First-principles data

* clean TiN(100) vs. a-SiO2 with 4.1 OH/nm², initial uptake of tricarbonyl(trimethylenemethane)ruthenium after the inhibitor trichloro(propyl)silane (100 Pa; a full layer wherever it stays), precursor at 10 Pa: transition-state theory on optB88-vdW//r2SCAN+rVV10 (no better than guessing on published processes) (remark: r2SCAN+rVV10 missed its lab check on sticking probabilities; first steps on ideal surfaces, not a film's selectivity; one patch of a glass that a learned potential made; the limits are for a further step that takes 1 s or no time; the reference surface relaxed to a lower form; the slab has a lower form; this approach missed its lab check on selectivity; uptake on TiN(100) is rough) lower end of the estimated range of log10 of the TiN(100) versus SiO2 uptake-rate ratio at 250 °C -7.0, lower end of the estimated range of log10 of the TiN(100) versus SiO2 uptake-rate ratio at 350 °C -7.8, upper bound on log10(r_TiN(100)/r_SiO2) at 250 °C -2.6, upper bound on log10(r_TiN(100)/r_SiO2) at 350 °C -0.2